{"formula": "F-covered monoclinic ZrO2(-111), 18.0 F atoms/nm²", "case": "top Zr atom (originally bonded to 6 F; already out on the surface, 6.4 Å from its lattice site) carrying 1 OCH3 (the surface has 1 F fewer), with surface reconstruction, 1.33 nm² surface cell", "xc": "r2SCAN+rVV10", "remark": "includes a rearrangement of the surface; the surface has many rebuilt forms, and lower ones may exist; the surface is metastable, as it has a lower form", "q_Bader(Zr) [e]": 2.79, "total ligand charge by Bader partitioning [e]": -0.57, "outward shift of the Zr atom [Å]": -2.73, "smallest bond length linking the zirconium atom to the surface [Å]": 2.04, "CN of Zr to the surface (remaining bonds, excluding ligands)": 6}